With SevenNet-l3i5 (machine-learned potential), we obtain for the (110) surface plane of CrWN2 in #107 (3.9 Å thick film) a surface energy of 1.6 J/m².
Calculations on the (11-20) surface plane of AlGaPSb in #160 (4.2 Å thick film) with PET-OMAD-S (machine-learned potential) yield a surface energy of 0.5 J/m².
With MACE-MPA-0 (machine-learned potential), we obtain for the (10-10) surface plane of indium metal (In) in #194 (5.8 Å thick film) (remark: doubtful) a surface energy of 0.3 J/m². When In (I4/mmm) is measured, the mean surface energy is 0.63 J/m² (generally measured just below melting point).
Calculations on the (11-20) surface of GaBSb2 in R3m (4.0 Å film) with r2SCAN meta-GGA (remark: doubtful: it includes the strain energy of another functional's geometry) yield a surface energy of 0.4 J/m².
Calculations on the (11-20) surface plane of GeSi2C2Sn in #156 (3.5 Å thick film) with r2SCAN+D3(BJ)-ATM yield a surface energy of 0.9 J/m².
With r2SCAN+rVV10, we obtain for the (100) surface plane of Ru2ThGe2 in #139 (8.5 Å thick film) a surface energy of 2.2 J/m².
Calculations on the (111) surface plane of antifluorite dilithium sulfide (16.5 Å thick film) with DFT (PBE) yield a surface energy of 0.3 J/m².
Calculations on the (001) surface plane of Co2MoB4 in #71 (6.2 Å thick film) with PET-OMat-S (machine-learned potential) yield a surface energy of 2.3 J/m².
Calculations on the (11-20) surface plane of thallium bismuth disulfide (TlBiS2) in #166 (8.2 Å thick film) with rSCAN (remark: doubtful: it includes the strain energy of another functional's geometry) yield a surface energy of 0.3 J/m².
Calculations on the (001) surface plane of V2Cl in #21 (11.5 Å thick film) with PET-OMAD-S (machine-learned potential) yield a surface energy of 4.0 J/m².
Calculations on the (101) surface plane of theta-CuAl2 in #140 (5.7 Å thick film) with PET-OMAD-S (machine-learned potential) yield a surface energy of 1.2 J/m².
Calculations on the (110) surface plane of chalcopyrite GaP0.5As0.5 (13.7 Å thick film) with DFT (PBEsol) yield a surface energy of 0.8 J/m².
With PET-OMat-S (machine-learned potential), we obtain for the (001) surface plane of rutile vanadium(IV) oxide (5.7 Å thick film) a surface energy of 1.2 J/m².
Calculations on the (11-20) surface plane of NiAs-type CuSn (8.2 Å thick film) with r2SCAN meta-GGA (remark: doubtful: it includes the strain energy of another functional's geometry) yield a surface energy of 0.9 J/m².
Calculations on the (111) surface plane of L12 PdNi3 in #221 (4.2 Å thick film) with r2SCAN meta-GGA (remark: doubtful: it includes the strain energy of another functional's geometry) yield a surface energy of 1.9 J/m².
With DFT (PBEsol), we obtain for the (010) surface plane of ordered Zr0.5Ti0.5O2 in #11 (7.7 Å thick film) a surface energy of 0.5 J/m².
With PET-MAD-S 1.6 (machine-learned potential), we obtain for the (11-20) surface plane of ordered InP0.4As0.6 in #160 (4.3 Å thick film) a surface energy of 0.5 J/m².
Calculations on the (11-20) surface plane of CSi3 in #160 (3.4 Å thick film) with PET-OMat-S (machine-learned potential) yield a surface energy of 0.7 J/m².
Calculations on the (11-20) surface of PbGeCSi in P3m1 (7.6 Å film) with r2SCAN meta-GGA (remark: doubtful: it includes the strain energy of another functional's geometry) yield a surface energy of 0.8 J/m².
Calculations on the (100) surface of Sr2MoRuO6 in I4/m (8.4 Å film) with DFT (PBE) yield a surface energy of 1.2 J/m².
Calculations on the (10-10) surface plane of hcp nickel (6.5 Å thick film) with EAM (force field) yield a surface energy of 1.9 J/m². As measured, Ni (Fm-3m) has a mean surface energy of 2.28 J/m² (solid-vapor surface).
With r2SCAN meta-GGA, we obtain for the (11-20) surface plane of Zn2SrN2 in #164 (7.1 Å thick film) a surface energy of 1.2 J/m².
Calculations on the (100) surface plane of NbSiAs in #129 (6.9 Å thick film) with MACE-MPA-0 (machine-learned potential) yield a surface energy of 1.9 J/m².
Calculations on the (110) surface of NbW6 in C2/m (8.8 Å film) with DFT (PBEsol) (remark: doubtful: it includes the strain energy of another functional's geometry) yield a surface energy of 3.9 J/m².